DFT results

Pd2TeSe6 [P-31m], Ni substituting for Pd, 1 in 6 | TM | density of states within about 0.4 eV of the Fermi energy: 0.495 states/eV per atom
tetragonal TiMoSn [No. 139], neutral Mo_{Ti}, 30-atom cell | HSE06 | density of states within about 0.4 eV of the Fermi energy: 0.568 states/eV per atom
NaLiBeGeSe4 [I-4] | HSE03 (remark: doubtful: the cell and its end members may not have kept one structure) | Na2BeGeSe4–Li2BeGeSe4 mixing energy (I-4 endmembers as reference): 11.84 meV atom⁻¹
rhombohedral K4BeP2(11-20) [No. 166], 13.8 Å film | HSE06 | specific surface energy: 0.34 J m⁻²
tetragonal Ca2Ir2O7 [No. 141] | HSE12 | density of states within about 0.4 eV of the Fermi energy: 0.313 states/eV per atom
monoclinic HfZrSe3Te [No. 12], neutral Hf_{Zr} (next to 6 Se), 36-atom cell | rMS-RPBEl | calculated energy gap between occupied and unoccupied states: 0.026 eV
monoclinic Ca2MnBiO6(010) [No. 12], 5.6 Å film | PBEsol (remark: not the ground state) | calculated VBM–CBM gap: 0.28 eV
hardystonite (Ca2ZnSi2O7) | r²SCAN | calculated largest energy gap near the Fermi level: 4.690 eV | calculated energy gap between occupied and unoccupied states: 4.690 eV